Calculated properties

GaN(10-10), clean surface, band of the antisymmetric C-H stretch of CH3 bonded to Si (the 3rd highest in wavenumber of 3 such; 2 modes per cell) at the reacting site after the step SiMe3(NMe2) → SiMe3* + NMe2*, 1.0 nm² surface cell by r2SCAN+rVV10 (remark: the product may have lower forms) => intensity-weighted band center in the harmonic approximation 3037 cm-1, ν_anh (Morse estimate) 2907 cm-1, harmonic frequency of the deuterated isotopologue (D replacing H) 2242 cm-1
Pd(111) (clean surface), surface Pd atom (bonded to 9 Pd, and to Mo of the adsorbate; level with the adsorbate-free surface's top heavy atom; one of 2 alike) beside the adsorbed product of the step MoCl5 → MoCl4* + Cl*, surface concentration Γ = 0.95 nm⁻² by r2SCAN on r2SCAN+rVV10 geometries (remark: may be in another magnetic state; the product may have lower forms) => ground-state q_Bader(Pd) 0.05 e, Bader charge on Pd in the core-hole state, including the charge of the hole 0.24 e, full span of initial-state Pd 3d5/2 XPS shifts within the set of like atoms (highest − lowest) 0.20 eV
nitrided SiO2 film on the polar 4H-SiC surfaces, C dangling bond (backed by three Si) (charge -1; 0.9 Å into the 4H-SiC from the interface at the C face (000-1) of 4H-SiC; nearest its centre are C at 0.0 Å, Si at 1.8 Å and Si at 1.8 Å) in a stack by PBEsol on HSE06 geometries (remark: atoms' shifts narrowly missed their lab check; one small model of the interface) => mean initial-state C 1s core-electron binding energy shift (ΔCEBE) induced by the defect on 4 atoms lying 3.1 Å from its centre -0.55 eV, mean initial-state N 1s core-electron binding energy shift (ΔCEBE) induced by the defect on 2 atoms lying 3.1 Å from its centre -0.53 eV, O 1s ΔBE due to the defect (initial state, single atom, r = 3.1 Å from the defect centre) -0.60 eV, O 1s ΔBE due to the defect (initial state, single atom, r = 3.2 Å from the defect centre) -0.52 eV, Si 2p ΔBE due to the defect (initial state, single atom, r = 3.3 Å from the defect centre) -0.57 eV
In-Ga-Zn oxide (amorphous, 2:1:1 metal atomic ratio), In atom (bonded to 6 O; 3.79 Å from the defect) at an O vacancy holding one H (charge -1; as H on metal; the missing O was bonded to 1 In, 1 Ga and 1 Zn; nearest metals Ga at 1.5 Å, In at 1.9 Å, Zn at 2.4 Å, Ga at 3.4 Å and Ga at 3.6 Å) by LAK on r2SCAN geometries (remark: such values missed their lab check, which had only other elements; a learned potential made the glass; it may ionize in a larger cell; metals trap two of the electrons, and in HSE06 such forms are almost never as stable as charge +1) => ¹¹⁵In nuclear quadrupole coupling constant (C_Q) 114 MHz
bare WC(0001), ending in W, ordered monolayer of the carboxylic acid C9H18O2 (R-COOH → RCOO* + ½ H2, R = octyl) by BEEF-vdW on rev-vdW-DF2 geometries (remark: this kind of calculation missed its lab check; at one density or more, a carboxylate has bent over, and binds through its carbon too) => packing density with the lowest energy per molecule among 3.9, 4.55 and 5.47 5.47 molecules/nm²
bare amorphous InGaZnO4, N atom (in C8H24N4Ta; bonded to 2 C and Ta, and to Ga of the surface) of the adsorbed product of the step Ta(NMe2)5 → Ta(NMe2)4* + NMe2*, coverage 0.86 per nm² by r2SCAN ΔSCF on r2SCAN+rVV10 geometries (remark: not checked against measurements; one small patch, and a learned potential made the glass; the product may have lower forms) => N 1s core-level shift referenced to N with 2 C neighbours and one Ta neighbour in Ta(NMe2)5 vapour, averaged over 5 such atoms 1.44 eV, ΔBE_initial(N 1s) vs. N bonded to 2 C and Ta in gas-phase Ta(NMe2)5, 5-atom mean 2.42 eV, final-state component of the N 1s XPS shift relative to N with 2 C and Ta neighbors in gaseous pentakis(dimethylamido)tantalum, a mean over 5 such atoms -0.98 eV
solid Lu(C5Me5)2(allyl), molecular crystal, SG I-4, 4 f.u./primitive cell by rev-vdW-DF2 (remark: this method missed its lab check on differences between like compounds; this functional's sublimation energies depend on the pseudopotentials) => static sublimation energy without vibrational contributions 129.4 kJ mol⁻¹, ΔH_subl at 298 K (est., static energy less 2RT) 124.4 kJ mol⁻¹, E_coh (relative to isolated molecules at the in-crystal geometry) 133.7 kJ mol⁻¹, conformational energy change from the in-crystal to the relaxed gas-phase geometry -4.3 kJ mol⁻¹
monoclinic Ga2O3, vanadium dopant on a Ga site, Ga site in a shell of 6 O, mean radius 2.00 Å, charge states +1 and 0 with net moments of 1 μB and 2 μB respectively by HISS (remark: the host also self-traps holes; such values missed their lab check) => emission FWHM at 0 K for hole capture in charge state 0 0.60 eV
Ta3N5 with an amorphous structure, reaction Ta-N + HCl → Ta-Cl + H-N of one molecule with one Ta-N bond, reaction at one typical 2.12 Å bond, where the attacked Ta has 6 N ligands and the departing N binds 4 Ta at 88°, 99° and 171° to that bond by PBE0-D3(BJ) on r2SCAN+rVV10 geometries (remark: a learned potential made the glass; the molecule splits at another bond first; the attacked bond doesn't fully break) => calculated zone-centre energy gap of the cell at the product geometry 2.91 eV
MoOF4 adsorbed on Mo(110) with a precoverage of 7.1 CH3 nm⁻², supercell area of 1.12 nm² by rev-vdW-DF2 (remark: this method missed its lab check on clean surfaces; the layer rearranges into a higher form than its reference, and a lower one may exist; it may split as it lands) => change in adsorbate binding energy from the clean surface (positive = weakened, negative = strengthened) 1.79 eV
bare TiN(100), one impact of a neutral 25 eV Ar atom, incident along the normal, aimed at a point 0.1 Å from the highest atom, which is N, on a line that passes 0.10 Å from N at the top and 0.10 Å from Ti 2.2 Å below the top, slab at 0 K by r2SCAN molecular dynamics (remark: not checked against measurements; one trajectory, not a mean) => kinetic energy retained by the reflected argon 4.41 eV, retained energy fraction of reflected Ar 17.6 %, angle between the outgoing direction of the reflected Ar and the surface normal 20 deg, lab-frame scattering angle of reflected Ar w.r.t. its incident direction 160 deg
hexagonal Ru in No. 194, complex of an interstitial N atom and a substitutional S_Ru defect, supercell: 96 sites, separation: 2.53 Å, shared host neighbors: none, Ru neighbors of N: 5 by RPBE on rescaled r2SCAN geometries (remark: not checked against measurements; the interaction reaches far, so further shells and periodic images may matter) => pair binding energy (positive when binding is favorable) 0.934 eV
reaction of adsorbed RhF6 with adsorbed Zn to give adsorbed RhF5 and adsorbed ZnF on Rh(111) pre-covered with 15.9 Zn atoms per nm², supercell area of 1.01 nm² by rev-vdW-DF2 (remark: the barrier may be too low, as DFT didn't follow the whole path; DFT didn't follow the whole path) => r(Rh···F) of the scissile bond in the transition structure 1.89 angstrom, F–Zn distance in the transition state, forming bond 4.20 angstrom, imaginary frequency of the transition state (magnitude, rigid slab) 20 cm-1, total net Bader charge of the adsorbed species in the TS geometry -1.98 e
α-Al2O3(0001) (hydroxylated, bridging OH: 15.3 nm⁻²), band of the Al-O stretch of OH bonded to two Al and Zn (one mode per cell) at the reacting site after the step O-SiMe3* + ZnEt2 → O-ZnEt* + SiMe3Et (earlier: SiMe3(NMe2) binds at O-H and loses NMe2 as HNMe2), 1.4 nm² surface cell by r2SCAN+rVV10 (remark: not checked against measurements; the product may have lower forms; less sure, as it couples to atoms that were held) => absolute IR intensity A per cell (E-field perpendicular to the surface) 12 km/mol
TaBr5(ads) → TaBr4(ads) + Br(ads) on Al-terminated Al3Ta(110), CH3CH(CH2)CH3-precovered at 3.6 nm⁻², supercell area of 1.4 nm² by rev-vdW-DF2 (remark: the layer rearranges into a higher form than its reference, and a lower one may exist) => r(Ta···Br) of the scissile bond in the transition structure 3.84 angstrom, imaginary frequency of the transition state (magnitude, rigid slab) 15 cm-1, total net Bader charge of the adsorbed species in the TS geometry -0.62 e, ZPE(TS) − ZPE(reactant state) -0.01 eV
bare Pt(111), N atom (in NH; bonded to H, and to 3 Pt of the surface) of the adsorbed product of the step NH2* → NH* + H* (earlier: NH2 is adsorbed alone), coverage 0.94 per nm² by PBEsol ΔSCF on r2SCAN+rVV10 geometries (remark: not checked against measurements; the program warned about the relaxation's electronic state; the product may have lower forms) => work-function-corrected N 1s binding energy shift vs. N with 3 bonded H neighbours in NH3 vapour (Φ of the adsorbate-free surface added) -1.38 eV
gas-phase reaction MoCl5(AsH3) → MoCl5 + AsH3 by a collision-limit estimate on r2SCAN-D4//PBE0-D3(BJ) (remark: not checked against measurements; at the collision or kT/h limit) => log10 k_∞ (s⁻¹), upper bound, 200 °C 13.0
cubic Ag in No. 225, [100] tensile deformation with full transverse and shear relaxation by DFT (r2SCAN) => strain energy at 1% tensile strain 0.2 meV atom⁻¹, strain energy at 2.5% tensile strain 1.5 meV atom⁻¹, strain energy at 5% tensile strain 6.4 meV atom⁻¹, strain energy at 7.5% tensile strain 15.2 meV atom⁻¹, strain energy at 10% tensile strain 27.7 meV atom⁻¹
reactant complex of the gas-phase abstraction Ir(cod)Cp + CH3 → Ir(cyclo[CH2CH2CHCHCH2CHCHCH])Cp + CH4, doublet; cod: 1,5-cyclooctadiene by r2SCAN-D4//ωB97X-D3(BJ) (remark: not checked against measurements) => H_rel (298 K, separated reactants as zero) -6.0 kJ mol⁻¹
gaseous HiPr-fmd, name: N,N'-diisopropylformamidine by binary-encounter-Bethe (BEB) theory on G0W0 levels//ωB97X-D3(BJ) (remark: this method missed its lab check) => total electron ionization (EI) cross-section maximum 24.9 Å²
gas-phase ligand exchange Ru(Me-amd)2(CO)2 + SiH2I2 → Ru(Me-amd)I(CO)2 + SiH2IN(C(CH3)(NCH3))(CH3), Me-amd: N,N'-dimethylacetamidinate by ωB97M-V//ωB97X-D3(BJ) => Eckart tunnelling correction κ for the highest-energy TS at 100 °C 1, Eckart tunnelling correction κ for the highest-energy TS at 200 °C 1, Eckart tunnelling correction κ for the highest-energy TS at 300 °C 1, Eckart tunnelling correction κ for the highest-energy TS at 400 °C 1
Si on Al's site near the interface of Al2O3 on Si(001), 2.5 Å into the amorphous Al2O3 from interface 2, the lower (001) face of Si against Al2O3, at a site bonded to 4 O, Fermi level at the VBM of Si, against Si and fcc Al by DFT (r2SCAN) (remark: one site in one model; includes a wider rearrangement of the stack; not checked against measurements) => formation energy of the defect with charge q = +1 0.84 eV
orthorhombic HfO2 in No. 29, Zr dopant on a Hf site (Zr_Hf), charge -1, spin 1/2, about C1 symmetry, nucleus: Hf with 7 O at 2.06 to 2.22 Å, 3.51 Å from the atom with the most spin by DD-PBE0 on HSE06 geometries (remark: the electron may be partly the host's own) => ∫(ρ↑ − ρ↓) dV over the atom's Voronoi cell 0.015 electrons
gas-phase ligand-exchange reaction WF6 + GeH4 → WHF5 + GeH3F by PW6B95-D3(BJ)//ωB97X-D3(BJ) (remark: not checked against measurements) => enthalpy of the singlet transition state relative to the separated reactants at 298 K 130.4 kJ mol⁻¹